- cubic Sr₂CoWO₆ (Fm3̄m), +1.6% biaxial strain in the (001) plane: revTPSS magnetization M 0.30 μB/atom
- tetragonal PuOs₂Sn₂ (I4/mmm): DFT (PBEsol) magnetization M 1.05 μB/atom
- tetragonal MnNi₂Al₅ (I4/mmm): DFT (PBEsol) magnetization M 0.29 μB/atom
- tetragonal La₂MnFe₃As₄ (P4̄m2): r2SCAN meta-GGA (remark: not the ground state) magnetization M 0.98 μB/atom
- rhombohedral Pb₂CoTeO₆ (R3̄): r2SCAN meta-GGA magnetization M 0.30 μB/atom
- FeGa (Pm-3m): PBEsol+SOC magnetization M 0.35 μB/atom
- UHg2 (P6/mmm), +3.6% biaxial strain in the (0001) plane: HSE06 hybrid DFT magnetization M 1.14 μB/atom
- cubic Sr₂LuFeO₆ (Fm3̄m): DFT (PBEsol) (remark: not the ground state) magnetization M 0.30 μB/atom
- cubic VAu₃ (Pm3̄m), spins up-up-down-down: HSE06 hybrid DFT magnetization M 0.00 μB/atom
- tetragonal RuFe₃Cd₄ (P4/mmm): r2SCAN meta-GGA magnetization M 1.16 μB/atom
- cubic Cs₂NaTiCl₆ (Fm3̄m), at 6 GPa: r2SCAN meta-GGA magnetization M 0.10 μB/atom
- orthorhombic Fe₃Pd₃Mn₂ (Pmmm), -1.6% biaxial strain in the (001) plane: DFT (PBEsol) (remark: not the ground state) magnetization M 2.05 μB/atom